Simulation summary

bcc W(100) with an ordered adlayer of one H atom per primitive surface cell (p(1×1) cell) was studied in r2SCAN meta-GGA (remark: the bare face reconstructs in a wider cell; the layer's order was imposed), where its mean W-H bond length between added atoms and the substrate equals 1.92 Å.